Mn4Pt2CuAu (space group No. 21) by BEEF-vdW (remark: doubtful: it includes the strain energy of another functional's geometry) → E_form -0.3 eV per atom
NbCoSi (space group No. 166) by SevenNet-l3i5 (machine-learned potential) → E_form -0.3 eV per atom
MnNi2InN (space group No. 123) by MACE-MPA-0 (machine-learned potential) → E_form -0.2 eV per atom
Hf4CO2N (space group No. 123) by GGA-PBEsol → E_form -2.0 eV per atom
Al2Ga2SSe5 (space group No. 164) by rev-vdW-DF2 → E_form -0.7 eV per atom
InAl5As4P2 (space group No. 156) by SCAN (remark: doubtful: it includes the strain energy of another functional's geometry) → E_form -0.6 eV per atom
WMnFeGa (space group P-42m) by GGA-PBEsol → E_form -0.1 eV per atom
Sc3As2Se (space group P-3m1) by RPA@r2SCAN → E_form -1.6 eV per atom
TaMo6Cr (space group No. 8) by r²SCAN → E_form 0.0 eV per atom
Pb3SnSe3Te (space group No. 38) by SCAN → E_form -0.5 eV per atom
AgCuHgSiSe4 (space group No. 82) by r²SCAN → E_form -0.3 eV per atom
Cs4Na2SbP (space group No. 187) by PET-MAD-S 1.6 (machine-learned potential) → E_form -0.4 eV per atom